First-principles data

Formula  Symmetry  System  Theory  Remark  Result
Ba3SrSb2O9  P-1  Sr vacancy, site 1b at 0 0 0.5, in the growth that favours it most  r2SCAN with HSE06 band edges  -  energy of formation for net charge +4 with the electron chemical potential at the VBM 0.00 eV; energy of formation for net charge +3 with the electron chemical potential at the VBM 0.62 eV; energy of formation for net charge +2 with the electron chemical potential at the VBM 1.53 eV; energy of formation for net charge +1 with the electron chemical potential at the VBM 2.50 eV; energy of formation for net charge -1 with the electron chemical potential at the VBM 4.70 eV; energy of formation for net charge -2 with the electron chemical potential at the VBM 6.07 eV
monoclinic AlNbO4  C2/m  interstitial Al, in the growth that favours it most  r2SCAN with HSE06 band edges  -  energy of formation for net charge +3 with the electron chemical potential at the VBM -7.39 eV; energy of formation for net charge +2 with the electron chemical potential at the VBM -3.87 eV; energy of formation for net charge +1 with the electron chemical potential at the VBM -0.22 eV; energy of formation for net charge 0 with the electron chemical potential at the VBM 3.95 eV; energy of formation for net charge -1 with the electron chemical potential at the VBM 9.53 eV
ordered Mg₀.₁₂₅Cd₀.₈₇₅Te  #216  substitutional lithium on the magnesium site, at the allowed chemical potentials that minimize its formation energy  r2SCAN+rVV10 with HSE06 band edges  -  energy of formation for net charge +1 with the electron chemical potential at the VBM 1.25 eV; energy of formation for net charge 0 with the electron chemical potential at the VBM 0.99 eV; energy of formation for net charge -1 with the electron chemical potential at the VBM 1.08 eV
CdSiAsP  Cc  Cd vacancy, in the growth that favours it most  r2SCAN with HSE06 band edges  -  energy of formation for net charge +4 with the electron chemical potential at the VBM 2.62 eV; energy of formation for net charge +3 with the electron chemical potential at the VBM 2.50 eV; energy of formation for net charge +2 with the electron chemical potential at the VBM 2.48 eV; energy of formation for net charge +1 with the electron chemical potential at the VBM 2.92 eV; energy of formation for net charge 0 with the electron chemical potential at the VBM 2.77 eV; energy of formation for net charge -1 with the electron chemical potential at the VBM 2.94 eV
Cu2 Te3 Zr1  #12  substitutional vanadium on the zirconium site, at the allowed chemical potentials that minimize its formation energy  r2SCAN+rVV10 with HSE06 band edges  further charges may be stable  energy of formation for net charge +1 with the electron chemical potential at the VBM 0.97 eV; energy of formation for net charge 0 with the electron chemical potential at the VBM 0.42 eV; energy of formation for net charge -1 with the electron chemical potential at the VBM 0.60 eV; energy of formation for net charge -2 with the electron chemical potential at the VBM 1.23 eV
Mg2 S3 Zn1  #9  sulfur on the zinc site, at the allowed chemical potentials that minimize its formation energy  r2SCAN with HSE06 band edges  -  energy of formation for net charge +3 with the electron chemical potential at the VBM 1.21 eV; energy of formation for net charge +2 with the electron chemical potential at the VBM 0.84 eV; energy of formation for net charge +1 with the electron chemical potential at the VBM 1.23 eV; energy of formation for net charge 0 with the electron chemical potential at the VBM 2.28 eV; energy of formation for net charge -1 with the electron chemical potential at the VBM 4.61 eV; energy of formation for net charge -2 with the electron chemical potential at the VBM 7.12 eV
Ag7 P1 S6  #198  sulfur interstitial, at the allowed chemical potentials that minimize its formation energy  r2SCAN with HSE06 band edges  further charges may be stable  energy of formation for net charge +1 with the electron chemical potential at the VBM 0.22 eV; energy of formation for net charge 0 with the electron chemical potential at the VBM 1.05 eV; energy of formation for net charge -2 with the electron chemical potential at the VBM 4.88 eV
Ag2 Ga1 In1 Se4  #82  substitutional tin on the indium site, at the allowed chemical potentials that minimize its formation energy  r2SCAN+rVV10 with HSE06 band edges  -  energy of formation for net charge +1 with the electron chemical potential at the VBM -0.30 eV; energy of formation for net charge 0 with the electron chemical potential at the VBM 0.86 eV; energy of formation for net charge -1 with the electron chemical potential at the VBM 2.13 eV